ScAgSn in P63mc
functional: r²SCAN+SOC
density of states within about 0.4 eV of the Fermi energy: 0.279 states/eV per atom

NbB3 in C2/c, #15
functional: r²SCAN+rVV10+SOC
remark: doubtful: it includes the strain energy of another functional's geometry
E_f: -0.53 eV/atom

WC-type MoN in P-6m2, Zn substituting for Mo, 5.56% Zn
functional: r2SCAN meta-GGA
lattice constant a: 2.862 Å
unit-cell parameter c: 2.839 Å
average distance from the dopant site to its 6 nearest neighbors: 2.236 Å
atomic volume change ΔΩ/Ω0: -0.067 %

Ti2CrMnO8 in Cm
functional: r2SCAN meta-GGA
E_f: -2.64 eV/atom

InCu3 in P6_3/mmc, #194, (0001) face, thickness t = 4.3 Å
functional: GGA-PBEsol
E_vac − EF: 4.54 eV

Al2Mn in Fddd, #70, (010) face, thickness t = 7.9 Å
functional: HSE06 hybrid DFT
calculated bandgap: 0.00 eV

TaCaGe in P4/nmm, #129, (101) face, thickness t = 3.6 Å
functional: DFT-LDA
density of states within about 0.2 eV of the Fermi energy: 0.976 states/eV per atom

GaMnMoC in P-3m1, #164, (11-20) face, thickness t = 7.4 Å
functional: DFT-LDA
density of states within about 0.2 eV of the Fermi energy: 0.620 states/eV per atom
spin polarisation near the Fermi level: -14.44 %
largest atomic spin magnetic moment: 3.220 μB

Tc2P3 in C2/m, (100) surface, 10.2 Å film
functional: vdW-DF2
density of states within about 0.2 eV of the Fermi energy: 0.565 states/eV per atom

AgYSSe in P2_1, #4
functional: r²SCAN+rVV10
remark: doubtful: it includes the strain energy of another functional's geometry
E_f: -1.53 eV/atom

ZnAgMg2Ba in I4mm, #107, (100) face, thickness t = 6.8 Å
functional: MS0
E_vac − EF: 3.08 eV

Ti8Ga4CN3 in P-3m1, Al substituting for Ga (site 1 of 2), 8.33% Al
functional: DFT-LDA
density of states within about 0.4 eV of the Fermi energy: 0.431 states/eV per atom